Computed values

## Ir2Sn3Te3 in R-3
r2SCAN results
elastic shear modulus: 57 GPa
Young's modulus of elasticity: 141 GPa